Calculated properties

Crystal  Space group  System  Functional  Remark  Electron effective mass [m0]
Mo4Te7Se  Cm  -  DFT-r2SCAN  -  0.70
Mg3ZnIn2P2N8  P1  using the Mg3ZnGa2P2N8 cell parameters  DFT-HSE06  -  0.34
CdB2O3F2  P31m  -  r2SCAN+rVV10  -  0.54
TlPbCl3  Pnma  on the lattice of TlPbBr3  DFT-PBEsol  doubtful: a control may not isolate what it is meant to, or may not be quite as described  0.44
InSc3STe5  Cm  -  DFT-HSE06  -  0.38
Ba2SeH2  I4/mmm  +1.6% strain applied along the [100] axis  DFT-PBEsol  -  0.45
Sc2In2P3F3  C2  -1.5% strain applied along the [010] axis  DFT-PBEsol  -  0.21
MgCd4STe4  I-4m2  -  DFT-r2SCAN  -  0.13
LaLiCdAs2  P3m1  +0.75% biaxial strain in the (0001) plane  DFT-HSE06  -  0.50
SnPb2TeO4Br2  Amm2  -  r2SCAN+SOC  -  0.36
C18H8N4O2  C2/m  under 4 GPa pressure  rVV10  doubtful  1.56
ThOF2  Pmmn  -  DFT-r2SCAN  doubtful  2.89
Mg3TeSe2  Immm  under biaxial strain of -2% in the (010) plane  DFT-r2SCAN  -  0.28
Tl4SiGeS10  P1  -  DFT-HSE06  -  0.27
CH4N2Se  Pmc2_1  shear strain of +3.6% between the [100] and [001] directions  DFT (LDA)  -  1.63
Cs3ClBr2  P-3m1  -  DFT (LDA)  -  0.34
Bi3SbO2S4  Cm  under 3 GPa pressure  DFT-PBEsol  -  0.23
CaGa4O7  C2/c  +0.5% strain applied along the [010] axis  DFT-PBEsol  -  0.35
ZrSnS2Se2  P-3m1  -  DFT (LDA)  -  0.49
Sn2TiO4  P4_2/mbc  +3% strain applied along the [110] axis  mBEEF  -  1.25
KAg2PSe4  I222  using the KAu2PSe4 cell parameters  MGGAC  -  0.91
Hg3Cd5S7Se  P3m1  -  BEEF-vdW  -  0.06
LaTaN2O  P4mm  -  BEEF-vdW  -  0.23
Pb2MgZnS4  Pm  using the Pb2MgZnSe4 cell parameters  DFT-r2SCAN  doubtful: a control may not isolate what it is meant to, or may not be quite as described  0.53